Calculations on silicon at the coincidence-lattice interface of rhodium (111) with the nitrogen-terminated (0001) face of WC-type TaN (1.00 nm² of interface per solute atom, surface cell ratio 16:13, relative rotation 13.9°, residual TaN strain 1.5% / 1.5%) with DFT (PBEsol) (remark: the same calculation in r2SCAN missed its lab check; an idealized interface, with no sites tried inside the TaN; the fracture surfaces are metastable) yield a Rice-Wang change in the work of separation per solute atom (negative if embrittling) (solute on the TaN fracture surface) of 0.21 eV.

Calculations on Cl atom transfer from adsorbed SiH$_{3}$Cl to the Si-terminated CoSi$_{2}$(111) surface, leaving SiH$_{3}$* with RPBE//rev-vdW-DF2 yield an energy of the transition state relative to the gas-phase reactant of 1.14 eV.

With r2SCAN molecular dynamics, we obtain for the recoil ejection of Hf from the surface of fluorinated monoclinic HfO2(001), with 7.6 bridging F per nm² (kick along the outward normal to the Hf atom, which has 4 Hf-O and 2 Hf-F bonds to the surface and lies 1.13 Å below the highest atom, 1.06 nm² cell at 0 K, one trajectory after a recoil of 17.35 eV) (remark: may be off, as the trajectory didn't conserve energy well) a largest displacement in the slab (as the HfF2O comes clear) of 1.30 Å.

With DFT (PBEsol), we obtain for monoclinic (P21/c) Hf0.5Zr0.5O2 with Sr on 3.12% of the cation sites and compensating vacancies on 1.56% of the O sites (clamped to the polar phase's (001) plane at +3% biaxial strain, in its own lowest orientation, one quasi-random Zr16Hf15SrO63 cell) (remark: not checked against measurements) a mean static permittivity (at fixed strain) of 20.0, a static permittivity normal to the film (at fixed strain, with its long axis in the film's plane and its twofold axis in the film's plane) of 21.9, a mean optical permittivity of 5.05, a lowest principal static permittivity (at fixed strain) of 17.1, a middle principal static permittivity (at fixed strain) of 21.0 and a highest principal static permittivity (at fixed strain) of 21.9.

With r2SCAN on r2SCAN+rVV10 geometries, we obtain for a free-standing (111) film of 5 cation layers cut from polar orthorhombic (Pca21) ZrO2 (polar axis c, at +1.5% biaxial strain, bare) (remark: not checked against measurements) an energy of the equally strained crystal that it was cut from relative to the bulk monoclinic (P21/c) phase without strain of 60.7 meV per cation and a vacuum level at the polarization's positive face minus that at its negative face of -1.19 eV.

With rev-vdW-DF2, we obtain for a 3-atom Ni cluster on monolayer MoSe2 (lowest form found, unreacted with the surface) (remark: the same calculation in r2SCAN+rVV10 missed its lab check; rests on an intact structure that is metastable against reacting with the surface) a binding energy per atom against isolated adatoms (positive if bound) of 0.04 eV, an energy to detach one atom as an isolated adatom of 0.24 eV and an energy per atom relative to the bulk metal of 1.83 eV.

Calculations on $\mathrm{F_{i}}$ in NiSi (nickel monosilicide) (Pnma) (ground-state configuration, 1 Si and 2 Ni around F, matrix Si forced out of lattice positions, F supplied by HF with loss of H$_{2}$) with r2SCAN meta-GGA (remark: not checked against measurements) yield a solution energy (without zero-point energy) of 3.37 eV and a solution energy (with zero-point energy) of 3.32 eV.

With HSE06 hybrid DFT, we obtain for a nearest-neighbor $\mathrm{B_{Mg}}$–$\mathrm{B_{Mg}}$ pair in periclase (magnesium oxide) (lowest-energy configuration for each charge state) (remark: not checked against measurements) a relaxation volume (charge +2, Fermi level at the valence band top) of 6.6 Å³, a relaxation volume (charge +2, Fermi level at the conduction band bottom) of 27.3 Å³, a slope of the formation energy with tensile biaxial strain in the (001) plane (charge +2, Fermi level at the valence band top, minimum over orientations) of -107 meV/%, a slope of the formation energy with tensile biaxial strain in the (001) plane (charge +2, Fermi level at the valence band top, maximum over orientations) of -77 meV/%, a slope of the formation energy with tensile strain under uniaxial stress along [110] (charge +2, Fermi level at the valence band top, minimum over orientations) of -97 meV/% and a slope of the formation energy with tensile strain under uniaxial stress along [110] (charge +2, Fermi level at the valence band top, maximum over orientations) of 21 meV/%.